First-principles data

Compound, Symmetry, Functional, ⟨d⟩ from the Y site to its 6 NNs [Å]
YInN2, Pm, DFT (PBEsol), 2.385
ScYSi₂O₇, "C2, no. 5", DFT (PBE), 2.293
Sc₅YN₆, "C2/m, no. 12", DFT (PBE), 2.356
Sc₅Y₂N₇, "C2/m, no. 12", DFT (PBEsol), 2.352